Th2Mo2C3 (C2/m)
functional: r2SCAN
formation energy from the elements: -0.39 eV per atom